Calculated properties

Crystal  Space group  Method  Result
La4Rh7Bi6  Im-3m  r²SCAN  shortest Rh–Bi bond length 2.82 angstrom; shortest La–Rh bond length 3.24 angstrom
orthorhombic Ga₅HfIr₆  Immm  r²SCAN  shortest Ir–Ga bond length 2.60 angstrom; shortest Hf–Ir bond length 2.73 angstrom
Ta4MnCo  I422  r²SCAN  shortest Mn–Co bond length 2.48 angstrom; shortest Ta–Mn bond length 2.63 angstrom
orthorhombic In₂ScZr  Pmmm  r²SCAN  shortest Sc–In bond length 3.14 angstrom; shortest Zr–In bond length 3.14 angstrom
FeCuZn6  P4/mmm  r²SCAN  shortest Cu–Zn bond length 2.64 angstrom; nearest-neighbour Zn–Zn distance 2.64 angstrom; shortest Fe–Zn bond length 2.65 angstrom
hexagonal InPtRh  P6₃/mmc  r²SCAN  shortest Rh–In bond length 2.62 angstrom; nearest-neighbour Pt–Pt distance 2.72 angstrom
CeRuH4  Cmcm  r²SCAN  shortest Ru–H bond length 1.68 angstrom; shortest Ce–H bond length 2.48 angstrom
CsNaNpCl6  P-31c  r2SCAN+U  shortest Np–Cl bond length 2.62 angstrom; shortest Na–Cl bond length 2.80 angstrom; shortest Cs–Cl bond length 3.50 angstrom
tetragonal Au₈Mn  I4/mmm  r²SCAN  nearest-neighbour Au–Au distance 2.84 angstrom; shortest Mn–Au bond length 2.87 angstrom
rhombohedral Au₂CaGa₄Pt  R3̄m  r²SCAN  shortest Au–Ga bond length 2.54 angstrom; shortest Pt–Ga bond length 2.56 angstrom; shortest Ca–Au bond length 3.10 angstrom
hexagonal Ge₂Rh₆Si  P6̄2m  r²SCAN  shortest Rh–Ge bond length 2.38 angstrom; shortest Rh–Si bond length 2.44 angstrom
orthorhombic Ca₂Ge₂InLi  Pnma  r²SCAN  shortest Li–Ge bond length 2.70 angstrom; shortest In–Ge bond length 2.80 angstrom; shortest Ca–Ge bond length 3.07 angstrom
cubic CaCoY₃  Pm3̄m  r²SCAN  shortest Y–Co bond length 2.68 angstrom; shortest Ca–Y bond length 3.79 angstrom
Y2MnPt3Si4  P-4m2  r²SCAN  shortest Pt–Si bond length 2.40 angstrom; shortest Mn–Si bond length 2.50 angstrom; shortest Y–Si bond length 3.09 angstrom
IrPt2Zn5  I4/mmm  r²SCAN  shortest Pt–Zn bond length 2.62 angstrom; shortest Ir–Zn bond length 2.63 angstrom; nearest-neighbour Zn–Zn distance 2.63 angstrom
tetragonal Bi₃Pd₁₂Pt  P4/mmm  r²SCAN  shortest Pd–Bi bond length 2.79 angstrom; nearest-neighbour Pd–Pd distance 2.79 angstrom; shortest Pd–Pt bond length 2.79 angstrom
rhombohedral Au₆GaZn₁₂  R3̄  r²SCAN  nearest-neighbour Zn–Zn distance 2.56 angstrom; shortest Au–Zn bond length 2.60 angstrom; shortest Au–Ga bond length 2.69 angstrom
Ag3AuIn  Pnma  r²SCAN  shortest Au–In bond length 2.87 angstrom; nearest-neighbour Ag–Ag distance 2.88 angstrom
orthorhombic InIrZn  Imma  r²SCAN  shortest Ir–In bond length 2.66 angstrom; shortest Ir–Zn bond length 2.66 angstrom
ZrCoP  P63/mmc  r²SCAN  shortest Co–P bond length 2.15 angstrom; shortest Zr–Co bond length 2.82 angstrom
orthorhombic Ni₅Ru  Cmmm  r²SCAN  nearest-neighbour Ni–Ni distance 2.47 angstrom; shortest Ni–Ru bond length 2.51 angstrom
Sc2Co5CuB2  P4/mbm  r²SCAN  shortest Co–B bond length 2.06 angstrom; shortest Sc–B bond length 2.47 angstrom; shortest Co–Cu bond length 2.48 angstrom
tetragonal B₄CeRh₄  P4₂/nmc  r²SCAN  nearest-neighbour B–B distance 1.80 angstrom; shortest Rh–B bond length 2.22 angstrom; shortest Ce–Rh bond length 2.97 angstrom
Pb3PoO4Br2  Amm2  r²SCAN  shortest Po–O bond length 2.12 angstrom; shortest Pb–O bond length 2.41 angstrom; shortest Pb–Br bond length 3.35 angstrom
Ca2TaVO6  P-1  r2SCAN+U  shortest Ta–O bond length 1.97 angstrom; shortest V–O bond length 1.98 angstrom; shortest Ca–O bond length 2.33 angstrom
rhombohedral PSi₃Te₃Y₈  R3̄m  r2SCAN+rVV10  shortest Y–Si bond length 2.85 angstrom; shortest Y–P bond length 2.86 angstrom; shortest Y–Te bond length 3.10 angstrom
rhombohedral AlCr₆Sn  R3̄  r²SCAN  nearest-neighbour Cr–Cr distance 2.44 angstrom; shortest Cr–Al bond length 2.70 angstrom; shortest Cr–Sn bond length 2.77 angstrom
tetragonal Bi₅SeSr₈  I4̄  r2SCAN+rVV10  shortest Sr–Se bond length 3.22 angstrom; shortest Sr–Bi bond length 3.33 angstrom
monoclinic Na₂O₆Sc₂V  C2/m  r2SCAN+U  shortest V–O bond length 1.87 angstrom; shortest Sc–O bond length 2.07 angstrom; shortest Na–O bond length 2.36 angstrom
cubic InNpO₆Rb₂  Fm3̄m  r²SCAN  shortest Np–O bond length 2.02 angstrom; shortest In–O bond length 2.19 angstrom; shortest Rb–O bond length 2.98 angstrom
monoclinic O₆PdSe₂Sr  C2/c  r²SCAN  shortest Se–O bond length 1.67 angstrom; shortest Pd–O bond length 2.02 angstrom; shortest Sr–O bond length 2.57 angstrom
Ni3Pd2Ga8  Cmmm  r²SCAN  shortest Ni–Ga bond length 2.45 angstrom; shortest Pd–Ga bond length 2.51 angstrom